TlAl7 (R-3m) | PBE+D3 | theoretical E_g: 0.00 eV
In3Ga2Sb2As3 (R3m) | SevenNet-0 (machine-learned potential) | Hill-averaged shear modulus G_H: 16.46 GPa | E_VRH: 43.63 GPa | elastic constant C11: 61.78 GPa | elastic constant C12: 29.71 GPa | elastic constant C13: 29.96 GPa | elastic constant C33: 73.11 GPa